Simulation summary

- CsIrS2 (R3m): DFT-LDA volume 21 Å³/atom
- Rb3K2AgO2Te (P-4m2): AM05 volume 33 Å³/atom
- zinc-blende BeS (F-43m), -2% biaxial strain in the (111) plane: WC volume 14 Å³/atom
- Cu2CdSnS2Se2 (C2): GGA-PBEsol volume 22 Å³/atom